First-principles data

ZnO (zinc oxide), V(O)–H(i) complex, spin state with total moment 0 μB for defect charge +3 and 1 μB for defect charge +2, metastable form of the defect at charge +2 by HISS (remark: one charge is never the lowest (negative U); the pair isn't bound at some charges; such values missed their lab check) → vertical electron photoionization energy of the defect in charge state +2 2.30 eV, vertical luminescence energy for valence-band hole capture, initial defect charge +2 1.16 eV
W(110) + 0.9 O nm⁻² (terrace), etch step *WO2 + *O → WO3(g) (the W is an adatom, and takes O from the terrace), 1.13 nm^2 surface supercell by transition-state theory on r2SCAN+rVV10 (remark: not checked against measurements; a higher saddle may lie on the way; the products lie above the transition state) → log10 of the rate constant for crossing the barrier (in s⁻¹) at 25 °C -6.1, log10 of the rate constant for crossing the barrier (in s⁻¹) at 250 °C 2.3, log10 of the rate constant for crossing the barrier (in s⁻¹) at 600 °C 6.7